Computed values

orthorhombic CuPdS₂ (Pmna, No. 53) was studied in GGA-PBEsol, where its resistivity at 300 K equals 31.5 μΩ cm.
Within GGA-PBEsol, Sc2AsSe (P4/mmm) is found to have a resistivity at 300 K of 19.4 μΩ cm.
orthorhombic VMoTa₂C₄ (Pmm2, No. 25) was studied in GGA-PBEsol, where its resistivity at 300 K equals 73.4 μΩ cm.
Within GGA-PBEsol, trigonal Zn₃Ba₂ (P3̄m1, No. 164) is found to have a resistivity at 300 K of 55.9 μΩ cm.
Within r²SCAN, tetragonal CdPd₅Se (P4/mmm, No. 123) is found to have a resistivity at 300 K of 26.3 μΩ cm.
tetragonal RhPtMo₂ (I4/mmm, No. 139) was studied in r²SCAN, where its resistivity at 300 K equals 15.7 μΩ cm.
Within GGA-PBEsol, tetragonal PtRh₂W₃ (P4/mmm, No. 123) is found to have a resistivity at 300 K of 11.6 μΩ cm.
tetragonal HfScMg (I4mm, No. 107) was studied in GGA-PBEsol, where its resistivity at 300 K equals 37.0 μΩ cm.